Calculated properties

When a surface Al atom (bonded to 5 O, and to Cl of the adsorbate; 1.6 Å below the adsorbate-free surface's top heavy atom) beside reacted SiMe3Cl (split into C3H9Si (on O) and Cl (on Al)) on hydroxylated α-Al₂O₃(1-102) surface with 4.1 terminal and 4.1 bridging OH groups per nm² (coverage 0.82 per nm²) is calculated with r2SCAN ΔSCF on r2SCAN+rVV10 geometries (remark: its lab check passed, but had no case like this; other products may be lower), the core-level Al 2p3/2 binding-energy shift (relative to the substrate's own line) is 0.24 eV, the initial-state part of the Al 2p3/2 shift (relative to the substrate's own line) is 0.19 eV and the final-state (screening) part of the Al 2p3/2 shift (relative to the substrate's own line) is 0.05 eV.